MoSi2 [I4/mmm], cleavage through a sheet of Nb on Mo sites in the (001) plane, C11b structure, 2.44 Nb per nm² or 1 per 4 primitive cells of the plane, neutral cell, cut between atomic planes 1.33 Å apart, with Si outermost on both sides; r²SCAN+rVV10 on r²SCAN geometries (remark: not checked against measurements); change in the rigid work of separation per Nb atom (from the pure crystal's): -0.13 eV; peak traction (in rigid separation, estimated at r2SCAN's peak opening): 35.6 GPa; relative change in the peak traction (from the pure crystal's, estimated at r2SCAN's peak opening): -2.1 %